α-Al$_{2}$O$_{3}$, Zn–Zn complex (ZnAl–ZnAl), charge 0, spin 1, about Ci symmetry by DD-PBE0 on HSE06 geometries (remark: HSE06, which gave the structure, may spread the hole too far) -> net spin on all the Al atoms -0.03 electrons, net spin on all the O atoms 1.93 electrons, net spin on all the Zn atoms 0.10 electrons
gaseous LaH(OEt)2, name: diethoxohydridolanthanum by ωB97M-V without VV10//ωB97X-D3(BJ) -> dipole moment 4.41 D
zinc-blende GeSi, Sc substituting for Si (ScSi) by r²SCAN (remark: a lower state may be missing; this charge state isn't settled) -> local moment on the Sc atom (charge 0, in its PAW sphere) 0.20 μB
wurtzite CdS (P6₃mc) in which 2.78% of the S sites hold Cl, a dopant density of 5.5×10²⁰ cm⁻³, periodic array of neutral dopants, at the undoped r2SCAN+rVV10 lattice, no spin-orbit coupling by HSE06 on r²SCAN geometries (remark: not checked against measurements) -> shift of the valence band edge on doping (aligned at the host's cores) -0.034 eV, spectral weight kept by the valence band edge 94 %, share of the valence band edge on Cl 0.2 %, shift of the conduction band edge on doping (aligned at the host's cores) -0.116 eV, spectral weight kept by the conduction band edge 99 %, share of the conduction band edge on Cl 0.9 %
Ti2N (P42/mnm), I migration by the interstitial mechanism, in the slowest direction, within the (001) plane by PBEsol + harmonic transition-state theory on rescaled r²SCAN geometries and vibrations (remark: not checked against measurements; the lowest interstitial has a host atom off its site, which may take a high barrier to reach; in the undisturbed crystal it would dissolve less, bind to vacancies more strongly and perhaps move faster; the small cell strains the interstitial, raising its energy; the small cell strains the saddle, raising its energy; one saddle of the network is mostly a move of host atoms, with an assumed prefactor; most of the impurity would be trapped at vacancies, so a measured diffusivity would be lower; reaching this path from the most stable site may cost more) -> log10 of the diffusivity in m²/s (100 °C) -35.9, log10 of the diffusivity in m²/s (400 °C) -22.8, log10 of the diffusivity in m²/s (800 °C) -16.8, activation energy of diffusion (Arrhenius slope at 400 °C) 2.16 eV, log10 of the diffusion prefactor D0 in m²/s (400 °C) -6.7
interstitial O near the interface of SiO$_{2}$ on the polar faces of Al$_{0.25}$Ga$_{0.75}$N, 0.4 Å into the amorphous SiO2 from interface 2, the N face, (000-1), of Al0.25Ga0.75N against SiO2, bonded to 1 N + 1 Si at charge +1, bonded to 1 Al + 1 Ga + 1 Si at charge -2 by HISS (remark: one site in one model; a metastable level in HSE06; the same calculation in HSE06 missed its lab check) -> transition level above valence band of Al0.25Ga0.75N (0/-1) 4.10 eV
amorphous In-Zn oxide (In:Zn = 1:2), In atom (bonded to 5 O; 2.93 Å from the defect) at interstitial H (charge +1; as a hydroxyl; nearest metals Zn at 2.4 Å, Zn at 2.5 Å, Zn at 2.5 Å, In at 2.6 Å and Zn at 2.6 Å) by r²SCAN (remark: not checked against measurements; a learned potential made the glass; without the cell's charged background, about 0.2 eV higher per unit of positive charge; with the core hole its sign may differ) -> initial-state In 1s binding-energy shift (relative to its element's mean in the defect-free film) 0.27 eV, initial-state In 1s binding-energy shift (relative to the same atom without the defect) 0.02 eV
GB diffusion of Re in bcc Mo (along the Σ5(310)[001] STGB) by RPBE (remark: the same calculation in r2SCAN missed its lab check) -> migration barrier of the Re interstitial or interstitialcy (along [001]) 0.68 eV, migration barrier of the Re interstitial or interstitialcy (along [1-30]) 0.77 eV
bare (0001)-oriented titanium surface, ordered monolayer of the thiol C18H38S (R-SH → RS* + ½ H2, R = octadecyl), 3.85 molecules per nm², 2 per cell by BEEF-vdW on rev-vdW-DF2 geometries (remark: not checked against measurements; r2SCAN+rVV10's magnetism here may be an artefact) -> work function of the uncoated surface 4.53 eV
HfO$_{2}$ in the tetragonal P42/nmc phase with 3.12% aluminum and 3.12% vanadium substitution on the cation sublattice, stress-free, one quasi-random Hf30AlVO64 cell by GGA-PBEsol (remark: the same calculation in r2SCAN+rVV10 missed its lab check; the tetragonal cell is distorted, and is tetragonal only on average) -> energy relative to the polar Pca21 phase 26.3 meV per formula unit
WS$_{2}$ monolayer, recoil ejection of S from the surface, kick 50° from the outward normal at a random open azimuth to the S atom, which has 3 S-W bonds to the surface and is outermost, 1.39 nm² cell at 0 K by r²SCAN (remark: not checked against measurements) -> frozen-atom removal energy (to take neutral S far away with every atom frozen) 6.27 eV
N$_{2}$O on the (111) surface of iridium precovered with 2.9 PF$_{3}$ species per nm², 1.03 nm² cell by optB88-vdW//rev-vdW-DF2 (remark: the same calculation in rev-vdW-DF2 missed its lab check on clean surfaces) -> adsorption energy (negative if bound) -0.71 eV, change in adsorption energy from the clean surface (positive if weaker) -0.12 eV
gas-phase ion-pair formation e⁻ + NiH(iPr-amd) → NiH⁻ + iPr-amd⁺ (rearranged) + e⁻, iPr-amd: N,N'-diisopropylacetamidinato by r²SCAN-D4//ωB97X-D3(BJ) (remark: not checked against measurements; a ground state's spin is unsure) -> thermochemical threshold energy at 0 K 8.31 eV
a-Si$_{3}$N$_{4}$ with coverages of 4.3 nm⁻² for F and 4.3 nm⁻² for NH, etch step (*N)SiF3 + H(g) → *N• + SiHF3(g) (H• breaking the last Si-N back bond, from the Si side; once the site has reacted with 2 HF), at a site with one Si that starts bonded to F at 1.57, F at 1.58, F at 1.58 and N at 1.67 Å, whose 1.67 Å bond breaks, 1.16 nm² cell by rev-vdW-DF2//r²SCAN+rVV10 (remark: not checked against measurements; one patch of a glass that a learned potential made; one site of one small amorphous model; the surface is metastable, as it has a lower form) -> adsorption energy before reaction (negative if bound) -0.10 eV
wurtzite AlN (P63mc), Mg on Al's site next to Ti on Al's site, charge +1, spin 1/2, about Cs symmetry, nucleus: Mg with 4 N at 1.98 to 2.21 Å, part of the defect, 2.21 Å from the atom with the most spin by HSE (remark: the isotropic part lacks core polarization) -> principal ²⁵Mg hyperfine value (smallest in size) 4.35 MHz, principal ²⁵Mg hyperfine value (middle in size) 10.6 MHz, principal ²⁵Mg hyperfine value (largest in size) 10.6 MHz
amorphous In-Ga-Zn oxide (In:Ga:Zn = 1:2:1), O atom (bonded to 2 In, 1 Ga and 1 Zn at 1.89 to 2.27 Å), defect-free, quenched sample 6 by r²SCAN with semicore states (remark: such values missed their lab check; a learned potential made the glass) -> quadrupole coupling C_Q of ¹⁷O 1.50 MHz
Ta$_{2}$C (P$\bar{3}$m1, No. 164), vacancy-mediated migration of Zr, on Ta's site, paired with a vacancy of Ta by r²SCAN -> Bader charge of Zr (at the transition state) 1.23 e, magnetic moment of Zr (at the transition state) 0 μB, relaxation volume (at the transition state) 3.2 Å³, shortest Zr-C distance (at the transition state) 2.06 Å, shortest Zr-Ta distance (at the transition state) 2.57 Å
a shorted capacitor of polar (Pca21) ZrO2 (111) between Ru(0001) electrodes, 6 cation planes thick, hcp Ru strained to fit the film, abrupt single-domain model, polarization counted from cubic fluorite, with 1/2 H added for each outermost cation at its top interface by PBEsol on r²SCAN+rVV10 geometries (remark: not checked against measurements; such voltages were far off in lab checks, mostly with the wrong sign) -> built-in voltage (top electron barrier minus bottom, at zero displacement field) -0.03 V
ZB GaAs, vacancy–S complex (VGa–SAs), charge 0, spin 1, about Cs symmetry, nucleus: As with 4 Ga at 2.45 to 2.48 Å, 4.09 Å from the atom with the most spin, mean of 2 alike by HSE (remark: the ground state is unsure; the isotropic part lacks core polarization; in a test radical the isotropic part was over 25% off the all-electron value) -> principal ⁷⁵As hyperfine value (smallest in size) -0.26 MHz, principal ⁷⁵As hyperfine value (middle in size) -0.79 MHz, principal ⁷⁵As hyperfine value (largest in size) 26.3 MHz
amorphous oxide with a metal composition of In:Ga:Zn = 3:1:1, Ga atom (bonded to 4 O at 1.81 to 1.86 Å), defect-free, quenched sample 6 by LAK on r²SCAN geometries (remark: such values missed their lab check; a learned potential made the glass) -> quadrupole coupling C_Q of ⁷¹Ga 15.6 MHz
transition state of the gas-phase ligand exchange MoH2(EtCp)2 + Zn(C2H5)2 → MoH(C2H5)(EtCp)2 + ZnH(C2H5), singlet path by ωB97X-D3(BJ) -> Zn-H distance (forming bond) 1.60 Å, Zn-H Mayer bond order (forming bond) 0.79
initially clean buckled-dimer Si(100)-p(2×2) with 13.5 F atoms added per nm², one impact of a neutral 75 eV Ar atom, incident along the normal, aimed at a point 0.1 Å from the middle of the widest gap between the top atoms, on a line that passes 1.44 Å from F 0.5 Å below the top and 0.89 Å from Si 3.5 Å below the top, slab at 0 K, depths below the host's highest atom, negative above it by r²SCAN molecular dynamics (remark: one trajectory, not a mean) -> gain in potential energy (at 511.3 fs) 14.37 eV
gaseous NbOF, name: fluorooxoniobium by G0W0@ωB97X-D3(BJ)//ωB97X-D3(BJ) (remark: not checked against measurements) -> binding energy of occupied level 7 (counted from the highest, with levels of like energy grouped) 14.7 eV, binding energy of occupied level 8 (counted from the highest, with levels of like energy grouped) 15.2 eV, binding energy of occupied level 9 (counted from the highest, with levels of like energy grouped) 27.1 eV, binding energy of occupied level 10 (counted from the highest, with levels of like energy grouped) 34.9 eV
amorphous In-Ga oxide (In:Ga = 1:1), O atom (bonded to 2 In and 1 Ga at 1.81 to 2.23 Å), defect-free, quenched sample 8 by LAK on r²SCAN geometries (remark: such values missed their lab check; a learned potential made the glass) -> quadrupole coupling C_Q of ¹⁷O 3.79 MHz